Task: estimate the harmonic transition-state theory on optB88-vdW//rev-vdW-DF2 result for the reaction Ni(iPr-dad)* → Ni* + iPr-dad* on Al/Ni-terminated NiAl(110) (iPr-dad: 1,4-diisopropyl-1,4-diazabutadiene) (remark: the same calculation in rev-vdW-DF2 missed its lab check on barriers; only an estimate, as no saddle converged).
Answer: decadic logarithm of the forward rate coefficient in s⁻¹ at 200 °C 6.5, decadic logarithm of the forward rate coefficient in s⁻¹ at 300 °C 7.4, decadic logarithm of the forward rate coefficient in s⁻¹ at 400 °C 8.0 and log10 of the reverse rate coefficient in s⁻¹ per surface site at 300 °C, for unit coverages of the reacting species 10.4

Q: What does harmonic transition-state theory on rev-vdW-DF2 give for dissociation of adsorbed SiF3CH3 into SiF2CH3* and F* on Si-terminated C54 TiSi2(111) (remark: this method missed its lab check on barriers)?
A: The decadic logarithm of the forward rate coefficient in s⁻¹ at 200 °C is 1.7, the decadic logarithm of the forward rate coefficient in s⁻¹ at 300 °C is 3.5, the decadic logarithm of the forward rate coefficient in s⁻¹ at 400 °C is 4.7, the log10 of the reverse rate coefficient in s⁻¹ per surface site at 300 °C, for unit coverages of the reacting species is 5.3 and the log10 of the reactive uptake coefficient per gas-surface collision at T = 300 °C is -10.0.

Task: estimate the harmonic transition-state theory on optB88-vdW//rev-vdW-DF2 result for the bond-breaking step that turns adsorbed AlH(CH3)Cl into adsorbed AlH(CH3) plus chlorine adatom on Al/Ir-terminated IrAl(110) (remark: the same calculation in rev-vdW-DF2 missed its lab check on barriers; a bond is so stretched that an adsorbate may be little more than its pieces).
Answer: decadic logarithm of the forward rate coefficient in s⁻¹ at 200 °C 9.5, decadic logarithm of the forward rate coefficient in s⁻¹ at 300 °C 10.0, decadic logarithm of the forward rate coefficient in s⁻¹ at 400 °C 10.4 and log10 of the reverse rate coefficient in s⁻¹ per surface site at 300 °C, for unit coverages of the reacting species 11.9

Q: What does harmonic transition-state theory on optB88-vdW//rev-vdW-DF2 give for the reaction Mo(CH3)Cp2Cl* → MoCp2Cl* + CH3* on Mo(110) (remark: the same calculation in rev-vdW-DF2 missed its lab check on barriers; the barrier may be far too high, as the path may not begin at the reactant's lowest pose; no saddle was found on the path)?
A: The decadic logarithm of the forward rate coefficient in s⁻¹ at 200 °C is 8.0, the decadic logarithm of the forward rate coefficient in s⁻¹ at 300 °C is 8.9, the decadic logarithm of the forward rate coefficient in s⁻¹ at 400 °C is 9.4 and the log10 of the reverse rate coefficient in s⁻¹ per surface site at 300 °C, for unit coverages of the reacting species is 6.5.

Task: estimate the harmonic transition-state theory on RPBE//rev-vdW-DF2 result for the reaction CH3NH2* → CH3NH* + H* on Al-terminated RuAl(100) (remark: the program warned about an electronic state).
Answer: decadic logarithm of the forward rate coefficient in s⁻¹ at 200 °C 3.2, decadic logarithm of the forward rate coefficient in s⁻¹ at 300 °C 4.9 and decadic logarithm of the forward rate coefficient in s⁻¹ at 400 °C 6.1

Q: What does harmonic transition-state theory on RPBE//rev-vdW-DF2 give for the reaction MoCp2* → Mo(cyclo[CCHCHCHCH])(Cp)* + H* on Mo/N-terminated β-Mo2N(001)?
A: The decadic logarithm of the forward rate coefficient in s⁻¹ at 200 °C is 8.7, the decadic logarithm of the forward rate coefficient in s⁻¹ at 300 °C is 9.4, the decadic logarithm of the forward rate coefficient in s⁻¹ at 400 °C is 9.9 and the log10 of the reverse rate coefficient in s⁻¹ per surface site at 300 °C, for unit coverages of the reacting species is 6.3.

Q: What does harmonic transition-state theory on RPBE//rev-vdW-DF2 give for the reaction CH3* → CH2* + H* on Si-terminated NiSi2(111)?
A: The decadic logarithm of the forward rate coefficient in s⁻¹ at 200 °C is -7.7, the decadic logarithm of the forward rate coefficient in s⁻¹ at 300 °C is -4.2, the decadic logarithm of the forward rate coefficient in s⁻¹ at 400 °C is -1.7 and the log10 of the reverse rate coefficient in s⁻¹ per surface site at 300 °C, for unit coverages of the reacting species is 5.6.

Task: estimate the harmonic transition-state theory on r²SCAN+rVV10//rev-vdW-DF2 result for the surface reaction NH3* → NH2* + H* over Ir(111) in the presence of 1.9 adsorbed acac groups per nm² (1.61 nm² cell, acac: acetylacetonate) (remark: the same calculation in rev-vdW-DF2 missed its lab check on clean surfaces' barriers).
Answer: decadic logarithm of the forward rate coefficient in s⁻¹ at 200 °C 0.1, decadic logarithm of the forward rate coefficient in s⁻¹ at 300 °C 2.5, decadic logarithm of the forward rate coefficient in s⁻¹ at 400 °C 4.1 and log10 of the reverse rate coefficient in s⁻¹ per surface site at 300 °C, for unit coverages of the reacting species 6.7